First-principles data

PBEsol ΔSCF on r2SCAN+rVV10 geometries predicts that a surface Ga atom (bonded to 3 O, and to N of the adsorbate; 0.1 Å above the adsorbate-free surface's top heavy atom) beside reacted SiH(NMe2)3 (split into C4H12N2Si (on Ga and O), H (on Ga) and C2H6N (on Ga)) on pristine β-Ga2O3(010) (coverage 0.73 per nm²) (remark: its lab check passed, but had no case like this; the surface is metastable, as it has a lower form; other products may be lower) has a XPS chemical shift of Ga 2p3/2 from the substrate component of -0.29 eV.

PBEsol ΔSCF on r2SCAN+rVV10 geometries predicts that a Ga atom (bonded to 3 C, and to As of the surface) of intact adsorbed GaMe3 on pristine GaAs (110) facet (coverage 0.74 per nm²) (remark: not checked against measurements; at best metastable, as a reacted form is lower) has a ΔBE(Ga 2p3/2) relative to Ga bonded to 3 C in GaMe3(g) of -2.16 eV.

r2SCAN ΔSCF on r2SCAN+rVV10 geometries gives a surface Ga atom (bonded to 3 N, and to F of the adsorbate; 0.1 Å below the adsorbate-free surface's top heavy atom; Ga-N 1.89 to 1.99 Å, Ga-adsorbate F 1.92 Å) beside intact adsorbed WF6 on bare GaN(10-10) (coverage 1.01 per nm²) (remark: its lab check passed, but had no case like this; partly dissociated, with a bond stretched by over 18%) a XPS chemical shift of Ga 2p3/2 from the substrate component of 1.21 eV, an initial-state component of the Ga 2p3/2 binding energy shift with respect to the substrate line of 0.87 eV and a core-hole screening contribution to the Ga 2p3/2 BE shift relative to the substrate signal of 0.34 eV.

PBEsol ΔSCF on r2SCAN+rVV10 geometries gives a surface Ga atom (bonded to 4 O, and to N of the adsorbate; 1.0 Å below the adsorbate-free surface's top heavy atom; one of 2 alike) beside intact adsorbed In(NMe2)3 on OH-terminated amorphous InGaZnO4 (6.9 OH nm⁻²) (coverage 0.86 per nm²) (remark: its lab check passed, but had no case like this; one small patch, and a learned potential made the glass; the surface is metastable, as it has a lower form) a XPS chemical shift of Ga 2p3/2 from the substrate component of 0.26 eV.